{"compound": "gallium tin tantalum oxide (Ga15Sn8TaO32)", "space_group": "P1", "method": "HSE06", "calculated E_g [eV]": 1.82}
{"compound": "lanthanum nickel silicide (LaNi4Si)", "space_group": "Cmmm", "method": "LDA", "bulk modulus K [GPa]": 166}
{"compound": "Sc-Au-Zn compound Sc6AuZn5", "space_group": "Cmmm", "method": "r2SCAN", "bulk modulus K [GPa]": 87}
{"compound": "ZnPt(CN)4", "space_group": "P42/mcm", "method": "r2SCAN", "volume [Å^3/atom]": 19.3}